a Ga vacancy near the interface of pseudomorphic Al0.25Ga0.75N on GaN(0001), 3.5 Å into the Al0.25Ga0.75N from interface 2, the N face, (000-1), of GaN against Al0.25Ga0.75N, at a site bonded to 4 N | HSE06 (remark: one site in one model; the defect moves or rebonds away from this site; includes a wider rearrangement of the stack; this method missed its lab check) | U_eff = E(q+1) + E(q−1) − 2E(q) at q = +3: 0.95 eV
Al(CH₃)₂Cl* → Al(CH₃)₂* + Cl* step on Al-terminated Al₃Ti(110) at a N(CH₃)₂ precoverage of 3.6 nm⁻², slab area 1.4 × 10⁻¹⁴ cm² per cell | harmonic transition-state theory on RPBE//rev-vdW-DF2 (remark: an adsorbed state may be short-lived; the layer rearranges into a higher form than its reference, and a lower one may exist; may be too fast, as any rise to the separated fragments isn't counted; the reactant is unbound in this method, so this means little) | log10(k_f/s⁻¹) at 200 °C: 0.6 | log10(k_f/s⁻¹) at 300 °C: 2.3 | log10(k_f/s⁻¹) at 400 °C: 3.5
aminated monoclinic HfO₂(001) with 3.8 bridging NH₂ and 3.8 bridging OH per nm², recoil ejection of H from the surface, hydrogen at the very top of the slab, attached through 1 H–N bond, recoiling perpendicularly outward, 0 K, 1.06 nm² cell | r2SCAN+rVV10 on r2SCAN geometries (remark: not checked against measurements) | energy required to fully detach neutral H without re-optimisation of any atomic positions: 5.11 eV
beta-Si3N4 (P63/m), Ge on Si's site next to interstitial H, net spin 0 μB at charge +1 and 1 μB at charge 0 | DD-r2SCAN (remark: it has rearranged away from the named sites; one charge is never the lowest (negative U); such values missed their lab check) | optical ionization energy (vertical) for electron detrapping from charge 0: 6.06 eV | E_em^vert (h⁺ capture, initial q = 0): 0.89 eV